Ti2Pd3NiGe3 in Amm2, -0.75% equibiaxial strain in (001) by optB88-vdW -> density of electronic states g(E) within roughly 0.2 eV on either side of the Fermi level 0.936 states/eV per atom
SrIr3Zn2 in P6/mmm by LDA -> density of electronic states g(E) within roughly 0.2 eV on either side of the Fermi level 1.126 states/eV per atom
MoCo in Pnma by optB88-vdW (remark: doubtful: it includes the strain energy of another functional's geometry) -> enthalpy of formation 0.06 eV per atom
Ba2SbBr in R-3m, cell parameters taken from Ba2BiBr by PBEsol -> VRH shear modulus G 12.03 GPa, VRH-averaged elastic modulus E 30.22 GPa, elastic modulus C11 42.94 GPa, elastic modulus C12 14.56 GPa, elastic modulus C13 14.88 GPa
RuCu4Au4 in I4/mmm by r2SCAN+rVV10 -> magnetization M 0.17 μB/atom
Pb4MnSe2Te3 in I4mm, +2.4% equibiaxial strain in (001) by r2SCAN+rVV10 (remark: not the ground state) -> volume 31.7 Å³/atom
ScPd6Bi in P4/mmm by r²SCAN -> enthalpy of formation -0.55 eV per atom
Au2Ni2TeO6 in C2/m by AM05+U (remark: not the ground state) -> density of electronic states g(E) within roughly 0.4 eV on either side of the Fermi level 0.065 states/eV per atom, spin polarisation of the electronic states near the Fermi level 14.66 %, max. atomic spin moment m_s 1.746 μB
RuCo2Ni in Cm, +1.5% equibiaxial strain in (010) by PET-OMat-S (machine-learned potential) -> volume 11.9 Å³/atom
Zr5Se4 in I4/m, -2% [110] uniaxial strain by r²SCAN -> cell length c 3.679 Å, density 6.452 g/cm³, nearest-neighbor distance averaged over all atoms 2.775 Å, shortest Se–X distance (X in the first shell) 2.753 Å, longest center-to-vertex distance in the Se coordination polyhedron 2.878 Å, mean strain normal to the load axis 0.665 %
NpNi2Si2 in I4/mmm, +1.5% biaxial strain in the (110) plane by mBEEF -> magnetization M 0.08 μB/atom
LiIrSi2O6 in R3 by GW (G₀W₀@HSE06) -> calculated bandgap 5.52 eV
Mg2SiO4 in I4/mmm by TM -> enthalpy of formation -2.60 eV per atom [observed: Mg2SiO4 (Pnma): formation enthalpy = -2174 kJ/mol (298 K)]
K2NiF4-type Ca2GeO4 in I4/mmm, +0.75% biaxial strain in the (001) plane by rigid-ion Morse (force field) -> elastic strain energy 1.022 meV per atom, mean biaxial stress (tension positive) 1.826 GPa
KGaBr6 in P1, cell parameters taken from RbGaBr6 by SCAN -> calculated bandgap 2.53 eV
SrCdF4 in I4_1/a, cell parameters taken from SrZnF4 by SOGGA -> calculated minimum direct band gap 4.254 eV
ScSn2TaO6 in Fm-3m by HSE06 (remark: doubtful: it includes the strain energy of another functional's geometry) -> enthalpy of formation -2.29 eV per atom
La2Ni4AlSi3 in P-4m2 by HSE06 -> density of electronic states g(E) within roughly 0.2 eV on either side of the Fermi level 0.478 states/eV per atom
InNiGaF6 in P312 by r2SCAN+rVV10 -> magnetization M 0.22 μB/atom
FePO in P2_1/c by r²SCAN -> density 5.198 g/cm³, nearest-neighbor distance averaged over all atoms 1.801 Å, cell length a 5.179 Å, b-axis length 5.076 Å, cell length c 5.123 Å, lattice parameter β (conventional cell) 102.7 deg
In2AlN3 in Cm by PBEsol -> harmonic mean of the directional hole effective masses 0.255 mₑ
TlVF8 in Amm2, uniaxial [001] strain of +2%, laterally clamped by r²SCAN (remark: doubtful) -> harmonic mean of the directional hole effective masses 0.908 mₑ
Hg3Zn4Te7 in R3m, R3m atomic arrangement with 29% mixed pairs by HSE06 -> calculated bandgap 0.76 eV
GdTlSe2 in R-3m by r²SCAN -> VRH shear modulus G 24.33 GPa, VRH-averaged elastic modulus E 61.23 GPa, elastic modulus C11 77.12 GPa, elastic modulus C12 22.22 GPa, elastic modulus C13 27.73 GPa, elastic modulus C33 70.34 GPa